First-principles data

LAK on r²SCAN geometries gives an In atom (neighbours O at 2.05, 2.16, 2.16, 2.19 and 2.25 Å; nearest metal In at 3.02 Å; 2.42 Å from the defect) at an O vacancy (charge +2; the missing O was bonded to 2 In and 2 Zn; nearest metals Zn at 2.0 Å, In at 2.2 Å, Zn at 2.3 Å, In at 2.4 Å and In at 3.6 Å) in amorphous indium-zinc oxide (2:1 In:Zn) (remark: such values missed their lab check, which had only other elements; a learned potential made the glass; includes a lasting rearrangement of the glass; the sign means little, as η is near 1) a quadrupole coupling C_Q of ¹¹⁵In of -285 MHz and a field-gradient asymmetry η of 0.95.